DFT results

compound & space group & system & theory & remark & result \\
\hline
intermetallic Nb$_{4}$VGa$_{3}$ & I4/mcm, no. 140 & (1 0 1)-oriented surface, 6.7 Å thin film & r²SCAN & - & ⟨d$_{NN}$⟩ 2.594 Å; extent of the slab's atomic coordinates along the surface normal 5.601 Å; smallest interatomic separation 2.291 Å \\
barium vanadium fluoride BaV$_{2}$F$_{6}$ & P$\bar{3}$1m, no. 162 & (11$\bar{2}$0)-oriented surface, 8.3 Å thin film & r²SCAN & not the ground state & largest atomic spin magnetic moment 2.425 Bohr magnetons \\
cesium potassium vanadium chloride Cs$_{2}$KVCl$_{6}$ & Fm$\bar{3}$m, no. 225 & Mn on the vanadium site (Mn$_{V}$), site fraction 1/4 & OFR2 & doubtful: the average over energy may be far from the value at the Fermi level itself, and can even change the other way & density of states within about 0.4 eV of the Fermi energy 0.354 states/eV per atom \\
SrRhGeSi2 & I4mm & As substituting for Si, 1 in 10 & GGA-PBEsol & - & density of states within about 0.4 eV of the Fermi energy 0.344 states/eV per atom \\
intermetallic Mg$_{6}$MnGa$_{2}$ & - & thin (10$\bar{1}$0)-oriented layer, approximately 14 Å thick, indexed in the ordered unit cell, with In on the outermost Ga sites & GGA-PBEsol & - & density of states within about 0.2 eV of the Fermi energy 0.671 states/eV per atom; spin polarization ratio near the Fermi energy -35.88 %; largest atomic spin magnetic moment 3.364 Bohr magnetons \\
SrRh$_{2}$SiAs & I4mm, no. 107 & (1 0 0)-oriented surface, 4.1 Å thin film & HSE & doubtful: it includes the strain energy of another functional's geometry & surface formation energy 1.3 J/m^2 \\
Ga7Te10 & R32 & Au substituting for Ga (site 1 of 3), 1 in 14 & r2SCAN+rVV10 & - & calculated widest DOS gap near the Fermi level E$_{F}$ 0.791 eV; calculated ε(lowest unoccupied) − ε(highest occupied) 0.000 eV \\
Ca3RhFeO6 & R-3c & neutral Fe-on-Rh antisite, 44-atom cell & GGA-PBEsol & doubtful & calculated widest DOS gap near the Fermi level E$_{F}$ 0.247 eV \\
KPF$_{6}$ & R$\bar{3}$, no. 148 & (11$\bar{2}$0)-oriented surface, 14.6 Å thin film & HSE12s & - & calculated electronic band gap 10.5 eV \\
CaRhCoP2 & I-4m2 & neutral Co-on-Rh antisite, 25-atom cell & HSE & - & density of states within about 0.4 eV of the Fermi energy 0.318 states/eV per atom; spin polarization ratio near the Fermi energy 13.96 %; M$_{tot}$ per cell 7.654 Bohr magnetons; largest atomic spin magnetic moment 1.480 Bohr magnetons \\
magnesium lanthanum iron selenide MgLa$_{2}$FeSe$_{6}$ & R$\bar{3}$, no. 148 & - & GGA-PBEsol & - & density of states within about 0.4 eV of the Fermi energy 0.529 states/eV per atom; spin polarization ratio near the Fermi energy -56.85 %; largest atomic spin magnetic moment 1.331 Bohr magnetons \\
Ca2Zn3 & Immm & - & HSE & - & density of states within about 0.2 eV of the Fermi energy 0.465 states/eV per atom \\
intermetallic Zr$_{2}$Ag$_{4}$Zn$_{3}$ & Fmmm, no. 69 & (0 0 1)-oriented surface, 13.4 Å thin film & SevenNet-l3i5 (machine-learned potential) & - & surface formation energy 0.8 J/m^2 \\
intermetallic Fe$_{4}$Co$_{3}$ & R$\bar{3}$m, no. 166 & (0001)-oriented surface, 11.3 Å thin film & PBEsol+DMFT & - & max. long-lived d moment (PM state) 2.813 Bohr magnetons; maximum instantaneous local moment of a d shell 2.930 Bohr magnetons \\
magnesium beryllium phosphide MgBe$_{2}$P$_{2}$ & P$\bar{3}$m1, no. 164 & - & r²SCAN & - & mean atomic volume 14 A^3/atom \\
intermetallic VPd$_{14}$Ga & P4/mmm, no. 123 & neutral Pd-site vacancy (v$_{Pd}$) (site 2 of 5), vs. pure elements, 32 atoms/cell & GGA-PBEsol & - & formation energy 1.6 eV \\